First-principles data

H_O (one H on an O site) in amorphous In-Ga-Zn oxide with In:Ga:Zn = 4:1:1 / HSE06 (relaxed in HSE06) (remark: a learned potential made the glass; not checked against measurements) / SD over sites of the vacancy-filling reaction energy per H atom, H2 gas as source, charge 0 before and +1 after filling, EF = E_CBM: 0.21 eV / SD over sites of the vacancy-filling reaction energy per H atom, H2 gas as source, charge +2 before and +1 after filling, EF = E_CBM: 0.45 eV
two H sitting in one O vacancy of amorphous In-Zn oxide having In:Zn = 1:5 / HSE06 (relaxed in HSE06) (remark: a learned potential made the glass; not checked against measurements) / SD over sites of the vacancy-filling reaction energy per H atom, H2 gas as source, charge 0 before and 0 after filling, EF = E_CBM: 0.13 eV / SD over sites of the vacancy-filling reaction energy per H atom, H2 gas as source, charge +2 before and 0 after filling, EF = E_CBM: 0.20 eV
O vacancy holding two H in amorphous In-Ga-Zn oxide (In:Ga:Zn = 1:3:2) / DFT-r2SCAN (remark: a learned potential made the glass; not checked against measurements) / SD over sites of the vacancy-filling reaction energy per H atom, H2 gas as source, charge 0 before and 0 after filling, EF = E_CBM: 0.08 eV / SD over sites of the vacancy-filling reaction energy per H atom, H2 gas as source, charge +2 before and 0 after filling, EF = E_CBM: 0.29 eV
an O vacancy holding one H in amorphous Ga-Zn oxide (Ga:Zn = 5:1) / DFT-r2SCAN (remark: a learned potential made the glass; not checked against measurements) / SD over sites of the vacancy-filling reaction energy per H atom, H2 gas as source, charge 0 before and +1 after filling, EF = E_CBM: 0.45 eV / SD over sites of the vacancy-filling reaction energy per H atom, H2 gas as source, charge +2 before and +1 after filling, EF = E_CBM: 0.62 eV
an O vacancy holding two H in amorphous In-Ga oxide (In:Ga = 1:5) / DD-PBE0 (remark: a learned potential made the glass; not checked against measurements) / SD over sites of the vacancy-filling reaction energy per H atom, H2 gas as source, charge 0 before and 0 after filling, EF = E_CBM: 0.09 eV / SD over sites of the vacancy-filling reaction energy per H atom, H2 gas as source, charge +2 before and 0 after filling, EF = E_CBM: 0.41 eV
substitutional H on an O site in amorphous indium gallium oxide (In/Ga = 1/1) / HSE06 (relaxed in HSE06) (remark: a learned potential made the glass; not checked against measurements) / SD over sites of the vacancy-filling reaction energy per H atom, H2 gas as source, charge 0 before and +1 after filling, EF = E_CBM: 0.42 eV / SD over sites of the vacancy-filling reaction energy per H atom, H2 gas as source, charge +2 before and +1 after filling, EF = E_CBM: 0.49 eV
two H sitting in one O vacancy of amorphous Ga-Zn oxide having Ga:Zn = 1:5 / HSE06 (relaxed in HSE06) (remark: a learned potential made the glass; not checked against measurements) / SD over sites of the vacancy-filling reaction energy per H atom, H2 gas as source, charge 0 before and 0 after filling, EF = E_CBM: 0.30 eV / SD over sites of the vacancy-filling reaction energy per H atom, H2 gas as source, charge +2 before and 0 after filling, EF = E_CBM: 0.39 eV
H_O (one H on an O site) in amorphous In-Ga-Zn oxide with In:Ga:Zn = 3:2:1 / HISS (remark: a learned potential made the glass; not checked against measurements) / SD over sites of the vacancy-filling reaction energy per H atom, H2 gas as source, charge 0 before and +1 after filling, EF = E_CBM: 0.39 eV / SD over sites of the vacancy-filling reaction energy per H atom, H2 gas as source, charge +2 before and +1 after filling, EF = E_CBM: 0.35 eV
H_O (one H on an O site) in amorphous In-Ga-Zn oxide with In:Ga:Zn = 1:1:2 / DD-PBE0 (remark: a learned potential made the glass; not checked against measurements) / SD over sites of the vacancy-filling reaction energy per H atom, H2 gas as source, charge 0 before and +1 after filling, EF = E_CBM: 0.35 eV / SD over sites of the vacancy-filling reaction energy per H atom, H2 gas as source, charge +2 before and +1 after filling, EF = E_CBM: 0.48 eV
H_O (one H on an O site) in amorphous In-Ga-Zn oxide with In:Ga:Zn = 5:1:6 / DD-PBE0 (remark: a learned potential made the glass; not checked against measurements) / SD over sites of the vacancy-filling reaction energy per H atom, H2 gas as source, charge 0 before and +1 after filling, EF = E_CBM: 0.35 eV / SD over sites of the vacancy-filling reaction energy per H atom, H2 gas as source, charge +2 before and +1 after filling, EF = E_CBM: 0.47 eV
O vacancy binding two H atoms in a-In2O3 / DFT-r2SCAN (remark: a learned potential made the glass; not checked against measurements) / SD over sites of the vacancy-filling reaction energy per H atom, H2 gas as source, charge 0 before and 0 after filling, EF = E_CBM: 0.22 eV / SD over sites of the vacancy-filling reaction energy per H atom, H2 gas as source, charge +2 before and 0 after filling, EF = E_CBM: 0.29 eV
two H sitting in one O vacancy of amorphous Ga-Zn oxide having Ga:Zn = 2:1 / DFT-r2SCAN (remark: a learned potential made the glass; not checked against measurements) / SD over sites of the vacancy-filling reaction energy per H atom, H2 gas as source, charge 0 before and 0 after filling, EF = E_CBM: 0.11 eV / SD over sites of the vacancy-filling reaction energy per H atom, H2 gas as source, charge +2 before and 0 after filling, EF = E_CBM: 0.20 eV
an O vacancy holding one H in amorphous In-Zn oxide (In:Zn = 1:1) / DD-PBE0 (remark: a learned potential made the glass; not checked against measurements) / SD over sites of the vacancy-filling reaction energy per H atom, H2 gas as source, charge 0 before and +1 after filling, EF = E_CBM: 0.32 eV / SD over sites of the vacancy-filling reaction energy per H atom, H2 gas as source, charge +2 before and +1 after filling, EF = E_CBM: 0.37 eV
two H sitting in one O vacancy of amorphous In-Ga oxide having In:Ga = 3:1 / DFT-r2SCAN (remark: a learned potential made the glass; not checked against measurements) / SD over sites of the vacancy-filling reaction energy per H atom, H2 gas as source, charge 0 before and 0 after filling, EF = E_CBM: 0.06 eV / SD over sites of the vacancy-filling reaction energy per H atom, H2 gas as source, charge +2 before and 0 after filling, EF = E_CBM: 0.32 eV
substitutional H on an O site in amorphous indium gallium oxide (In/Ga = 1/2) / DFT-HSE06 (remark: a learned potential made the glass; not checked against measurements) / SD over sites of the vacancy-filling reaction energy per H atom, H2 gas as source, charge 0 before and +1 after filling, EF = E_CBM: 0.36 eV / SD over sites of the vacancy-filling reaction energy per H atom, H2 gas as source, charge +2 before and +1 after filling, EF = E_CBM: 0.62 eV
O vacancy holding two H in amorphous In-Ga-Zn oxide (In:Ga:Zn = 1:4:1) / DFT-r2SCAN (remark: a learned potential made the glass; not checked against measurements) / SD over sites of the vacancy-filling reaction energy per H atom, H2 gas as source, charge 0 before and 0 after filling, EF = E_CBM: 0.23 eV / SD over sites of the vacancy-filling reaction energy per H atom, H2 gas as source, charge +2 before and 0 after filling, EF = E_CBM: 0.22 eV